Compound; System; Method; Remark; in-plane IR intensity per cell (x + y) [km/mol]
(101) surface of α-cristobalite SiO₂ with 4.9 Q³ silanols/nm²; "band of the bend of OH bonded to Si (mixed with the Si-O stretch of OH bonded to Si; motion of the slab's own bonds; the higher in wavenumber of 2 such; 2 modes per cell) at the reacting site before the step O-SiMe3* + SiCl4 → O-SiCl3* + SiMe3Cl (earlier: SiMe3(NMe2) binds at O-H and loses NMe2 as HNMe2), 1.6 nm² surface cell"; PBEsol; "not checked against measurements; rough, from few k-points"; 230